Computed values

Ni$_7$Ge (P$\bar{6}$m2, #187); PET-OMat-S (machine-learned potential); shear modulus (Hill average) 64.14 GPa; Young's modulus (Hill average) 173.0 GPa; elastic constant C11 289.8 GPa; elastic constant C12 158.1 GPa; elastic constant C13 122.1 GPa; elastic constant C33 329.8 GPa
Ca$_2$PdIn$_8$ (P4/mmm, #123); PET-MAD-S 1.6 (machine-learned potential); shear modulus (Hill average) 24.79 GPa; Young's modulus (Hill average) 63.23 GPa; elastic constant C11 82.26 GPa; elastic constant C12 23.79 GPa; elastic constant C13 33.66 GPa; elastic constant C33 75.81 GPa
Zr$_2$TaNb$_2$VN$_2$ (I4mm, #107); SevenNet-l3i5 (machine-learned potential); shear modulus (Hill average) 61.83 GPa; Young's modulus (Hill average) 167.8 GPa; highest zone-centre vibration of the computed cell 641.6 cm⁻¹; energy of mixing from ZrTaNbN and ZrNbVN in the P4mm structure 8.393 meV/atom; Poisson's ratio (Hill average) 0.357; longitudinal speed of sound in a polycrystal 5.678 km/s
Ta$_6$VFe (I4/mmm, #139); PET-OMat-S (machine-learned potential); shear modulus (Hill average) 46.21 GPa; Young's modulus (Hill average) 128.4 GPa; elastic constant C11 250.9 GPa; elastic constant C12 169.1 GPa; elastic constant C13 161.4 GPa; elastic constant C33 261.2 GPa
Rb$_2$NaRhBr$_6$ (P$\bar{3}$m1, #164); PET-MAD-S 1.6 (machine-learned potential); shear modulus (Hill average) 6.57 GPa; Young's modulus (Hill average) 16.44 GPa; elastic constant C11 25.34 GPa; elastic constant C12 7.48 GPa; elastic constant C13 2.89 GPa; elastic constant C33 22.88 GPa
Hf$_8$Ni$_4$As$_3$P (Cm, #8); MACE-MPA-0 (machine-learned potential); shear modulus (Hill average) 69.36 GPa; Young's modulus (Hill average) 179.7 GPa; highest zone-centre vibration of the computed cell 297.3 cm⁻¹; energy of mixing from Hf2NiP and Hf2NiAs in the P21/m structure 1.793 meV/atom; Poisson's ratio (Hill average) 0.295; longitudinal speed of sound in a polycrystal 4.500 km/s
Pb2CdSnTe4 (P2/m); SevenNet-0 (machine-learned potential); shear modulus (Hill average) 17.00 GPa; Young's modulus (Hill average) 44.36 GPa; Poisson's ratio (Hill average) 0.305
Hf2Ta2AlC3 (P63/mmc); PET-OMAD-S (machine-learned potential); shear modulus (Hill average) 136.3 GPa; Young's modulus (Hill average) 332.9 GPa; elastic constant C11 362.7 GPa; elastic constant C12 104.5 GPa; elastic constant C13 127.3 GPa; elastic constant C33 345.9 GPa
AgPd$_4$Sn (R3, #146); PET-MAD-S 1.6 (machine-learned potential); shear modulus (Hill average) 37.50 GPa; Young's modulus (Hill average) 103.0 GPa; highest zone-centre vibration of the computed cell 196.6 cm⁻¹; energy of mixing from Pd5Sn and Ag5Sn in the R32 structure 2.970 meV/atom; Poisson's ratio (Hill average) 0.373; longitudinal speed of sound in a polycrystal 4.077 km/s
Cs2SrCdAs2 (P-4m2); PET-OMAD-S+D3(BJ) (machine-learned potential); shear modulus (Hill average) 12.69 GPa; Young's modulus (Hill average) 32.89 GPa; elastic constant C11 45.11 GPa; elastic constant C12 20.29 GPa; elastic constant C13 17.34 GPa; elastic constant C33 42.35 GPa
TiIrCuAl (F$\bar{4}$3m, #216); PET-OMAD-S (machine-learned potential); shear modulus (Hill average) 46.58 GPa; Young's modulus (Hill average) 128.6 GPa; elastic constant C11 198.2 GPa; elastic constant C12 169.0 GPa; elastic constant C44 95.98 GPa; Poisson's ratio (Hill average) 0.380
CrCo$_3$ (I4/mmm, #139); SevenNet-0 (machine-learned potential); shear modulus (Hill average) 53.42 GPa; Young's modulus (Hill average) 145.5 GPa; elastic constant C11 198.1 GPa; elastic constant C12 153.9 GPa; elastic constant C13 166.6 GPa; elastic constant C33 224.8 GPa
Y2Pt3Cu (P63/mmc); SevenNet-l3i5 (machine-learned potential); shear modulus (Hill average) 37.62 GPa; Young's modulus (Hill average) 103.4 GPa; elastic constant C11 202.4 GPa; elastic constant C12 110.7 GPa; elastic constant C13 98.02 GPa; elastic constant C33 218.1 GPa
PdP$_2$S$_6$ (C2, #5); PET-MAD-S 1.6+D3(BJ) (machine-learned potential); shear modulus (Hill average) 18.84 GPa; Young's modulus (Hill average) 47.13 GPa; Poisson's ratio (Hill average) 0.251
Ag4TiSiTe6 (Cm); SevenNet-0 (machine-learned potential); shear modulus (Hill average) 8.14 GPa; Young's modulus (Hill average) 22.83 GPa; highest zone-centre vibration of the computed cell 323.5 cm⁻¹; energy of mixing from Ag2TiTe3 and Ag2SiTe3 in the Cmc21 structure -6.462 meV/atom; Poisson's ratio (Hill average) 0.402; longitudinal speed of sound in a polycrystal 2.999 km/s
Ru$_4$Co$_3$NiAl$_8$ (I4/mmm, #139); PET-OMat-S (machine-learned potential); shear modulus (Hill average) 112.8 GPa; Young's modulus (Hill average) 281.1 GPa; highest zone-centre vibration of the computed cell 434.6 cm⁻¹; energy of mixing from RuCoAl2 and RuNiAl2 in the P4/mmm structure -7.003 meV/atom; Poisson's ratio (Hill average) 0.246; longitudinal speed of sound in a polycrystal 6.921 km/s